## Ca₂Sr₂SiGeO₈ (C2)
vdW-DF3-opt2 results
remark: doubtful
hole effective mass (harmonic mean over directions): 1.908 m_e

## AlBN₂ (Pmc2₁), pressurized to 4 GPa
r2SCAN meta-GGA results
a: 2.809 angstrom
b lattice parameter: 4.982 angstrom
unit-cell parameter c: 4.533 angstrom
volumetric mass density: 3.444 g cm⁻³
mean NN distance: 1.651 angstrom
shortest Al–neighbor distance in the first coordination shell: 1.827 angstrom

## tetragonal strontium hafnate
HSE06+BSE results
electron–hole binding energy of the lowest direct excitonic state: 0.560 eV
n_BSE(589 nm): 2.125

## In₂Cu₃Ag (P3m1)
DFT-LDA results
DOS near EF (about ±0.2 eV): 0.328 states/eV per atom